Computed values

According to DFT (LDA), cubic AlHg7 in No. 225 has a N(E) within ~0.2 eV of EF of 0.291 states/eV per atom. According to DFT-PBEsol, hexagonal MnSb2Ti6 in No. 189 has a N(E) within ~0.2 eV of EF of 1.154 states/eV per atom. At the DFT-r2SCAN level, Pb2HfNbO6 in I4mm shows a N(E) within ~0.2 eV of EF of 0.431 states/eV per atom and a total energy with respect to the P4/mmm structure of -0.17 meV per atom. At the DFT-r2SCAN level, tetragonal CuNb7 in No. 139 (+5.4% shear strain between [001] and [100]) shows a N(E) within ~0.2 eV of EF of 1.002 states/eV per atom, an energy relative to the unstrained structure of 6.531 meV per atom and a shearing stress (τ) of 2.132 GPa. At the DFT-r2SCAN level, tetragonal Ge2MoNi2Pd in No. 99 (+1.8% shear strain between [110] and [001]) shows a N(E) within ~0.2 eV of EF of 0.801 states/eV per atom, an energy relative to the unstrained structure of 0.826 meV per atom and a shearing stress (τ) of 1.087 GPa. According to DFT (LDA), monoclinic CoCr2Se4 in No. 12 (-1.5% biaxial strain in the (001) plane) has a N(E) within ~0.2 eV of EF of 0.797 states/eV per atom, a spin polarisation of the electronic states near the Fermi level of 27.03 % and a maximum local spin moment of 2.352 Bohr magnetons. At the DFT-HSE06 level, tetragonal GeHf2 in No. 140 (-0.8% biaxial strain in the (110) plane) shows a N(E) within ~0.2 eV of EF of 0.335 states/eV per atom, an energy relative to the unstrained structure of 2.087 meV per atom and an average of the two in-plane principal stresses (tension taken as positive) of -2.372 GPa. According to DFT-HSE06, SrCuSn in P63/mmc has a N(E) within ~0.2 eV of EF of 0.544 states/eV per atom. According to DFT-r2SCAN, Pt6In in R-3 has a N(E) within ~0.2 eV of EF of 0.767 states/eV per atom. At the DFT (LDA) level, CGaTi2 MAX phase (+2.4% uniaxial strain along [0001]) shows a N(E) within ~0.2 eV of EF of 0.355 states/eV per atom. According to DFT-HSE06, cubic AlIrMgRh in No. 216 (+2% biaxial strain in the (001) plane) has a N(E) within ~0.2 eV of EF of 0.210 states/eV per atom and a ⟨vF⟩ of 11.44 10⁵ m/s. According to DFT-PBEsol, Mg2HfAsO6 in R3 (remark: doubtful: the average over energy may be far from the value at the Fermi level itself, and can even change the other way) has a N(E) within ~0.2 eV of EF of 0.347 states/eV per atom.